1. MgY2Ag in P4/mmm, (110) surface, 13.0 Å film: HSE workfunction 3.5 eV
2. Hf4ZrS8Te2, Cl substitutional on S (ClS) (site 2 of 4) in a sheet, 1 in 24: r²SCAN energy of substitution -0.1 eV